[transition-state theory with Eckart tunneling on CCSD(T)//ωB97X-D3(BJ)] SiCl3F + HCl → SiCl4 + HF (gas-phase protonolysis) (remark: the same calculation in ωB97M-V missed its lab check on rates): log10 of the high-pressure-limit rate constant (cm³ molecule⁻¹ s⁻¹) at 100 °C = -39.8, log10 of the high-pressure-limit rate constant (cm³ molecule⁻¹ s⁻¹) at 200 °C = -34.2, log10 of the high-pressure-limit rate constant (cm³ molecule⁻¹ s⁻¹) at 300 °C = -30.5, log10 of the high-pressure-limit rate constant (cm³ molecule⁻¹ s⁻¹) at 400 °C = -27.9